The (110) surface of FeAl (space group Pm-3m) (10.2 Å film) was studied in DFT (PBE), where its density of states within about 0.2 eV of the Fermi level equals 1.008 states/eV per atom, its spin polarisation near the Fermi level equals -54.71 % and its largest spin moment on one atom equals 1.957 μB.
Within DFT-LDA, a sheet of Ta2PdS6 (space group C2/m) (1 layer) is found to have a density of states within about 0.2 eV of the Fermi level of 0.161 states/eV per atom.
A (001) slab of MnP-type nickel monosilicide (space group Pnma, no. 62) (11.2-Å-thick slab) was studied in DFT (PBE), where its density of states within about 0.2 eV of the Fermi level equals 0.405 states/eV per atom.
A (11-20) slab of TaNbN (space group P3m1, no. 156) (4.6-Å-thick slab) was studied in AM05, where its density of states within about 0.2 eV of the Fermi level equals 0.749 states/eV per atom.
Within DFT (PBEsol), a (110) thin film of CuZn (thickness ≈ 8 Å, Ni substituted for the outermost Cu) is found to have a density of states within about 0.2 eV of the Fermi level of 0.501 states/eV per atom.
Within r2SCAN meta-GGA, a (100) slab of Zn3Ge (space group I4/mmm, no. 139) (6.0-Å-thick slab) (remark: doubtful) is found to have a density of states within about 0.2 eV of the Fermi level of 0.361 states/eV per atom.
Within r2SCAN meta-GGA, trichromium silicide (space group Fm-3m, no. 225) (remark: doubtful) is found to have a density of states within about 0.2 eV of the Fermi level of 0.441 states/eV per atom, a mean Fermi velocity of 3.008 10⁵ m/s, a spin polarisation near the Fermi level of -95.88 % and a largest spin moment on one atom of 1.814 μB.
The (0001) surface of Lu (space group P63/mmc) (8.2 Å film) was studied in PBE+SOC, where its density of states within about 0.2 eV of the Fermi level equals 2.164 states/eV per atom.